Within transition-state theory on rev-vdW-DF2//r2SCAN+rVV10, tricarbonyl(cycloheptatriene)molybdenum adsorbed on a full inhibitor layer of (dimethylamino)trimethylsilane (bound by SiMe3(NMe2) → SiC5H14N* + ½ H2; 2.0 per nm²), less one molecule per cell, on pristine W(110) (in-plane cell area 1.48 nm²) (remark: not checked against measurements; the adsorbed molecule has taken so much charge that it has all but reacted; with estimated vibrations) is found to have an Arrhenius activation energy for molecular desorption (250 °C) of 5.49 eV, a lg(k_des/s⁻¹), molecular desorption, T = 150 °C of -43.8, a lg(k_des/s⁻¹), molecular desorption, T = 250 °C of -31.2 and a lg(k_des/s⁻¹), molecular desorption, T = 350 °C of -22.8.
Imidazole adsorbed on OH-terminated amorphous SiO2 (4.1 OH nm⁻²) (in-plane cell area 1.45 nm²) was studied in transition-state theory on r2SCAN+rVV10 (remark: not checked against measurements; one patch of a glass that a learned potential made; the slab has a lower form), where its Arrhenius activation energy for molecular desorption (250 °C) equals 1.21 eV, its log10 of the prefactor of molecular desorption in s⁻¹ at 250 °C equals 17.0, its lg(k_des/s⁻¹), molecular desorption, T = 150 °C equals 2.6, its lg(k_des/s⁻¹), molecular desorption, T = 250 °C equals 5.3, its lg(k_des/s⁻¹), molecular desorption, T = 350 °C equals 7.2 and its lg(k_des/s⁻¹), molecular desorption, T = 450 °C equals 8.5.
Methoxo(methyl)bis(methylcyclopentadienyl)hafnium adsorbed on a full inhibitor layer of aniline (bound by aniline → C6H6N* + ½ H2; 1.9 per nm²) on pristine Ru(0001) (in-plane cell area 1.57 nm²) was studied in transition-state theory on optB88-vdW//r2SCAN+rVV10 (remark: not checked against measurements; with estimated vibrations), where its Arrhenius activation energy for molecular desorption (250 °C) equals 1.09 eV, its lg(k_des/s⁻¹), molecular desorption, T = 150 °C equals 5.7, its lg(k_des/s⁻¹), molecular desorption, T = 250 °C equals 8.2 and its lg(k_des/s⁻¹), molecular desorption, T = 350 °C equals 9.9.
Within transition-state theory on optB88-vdW//r2SCAN+rVV10, 1,3-diisopropylimidazol-2-ylidene adsorbed on amorphous Si3N4 surface with 4.3 NH2 nm⁻² and 4.3 NH nm⁻² (in-plane cell area 2.33 nm²) (remark: not checked against measurements; one patch of a glass that a learned potential made; the slab has a lower form) is found to have an Arrhenius activation energy for molecular desorption (250 °C) of 1.17 eV, a lg(k_des/s⁻¹), molecular desorption, T = 150 °C of 3.6, a lg(k_des/s⁻¹), molecular desorption, T = 250 °C of 6.3, a lg(k_des/s⁻¹), molecular desorption, T = 350 °C of 8.1 and a lg(k_des/s⁻¹), molecular desorption, T = 450 °C of 9.4.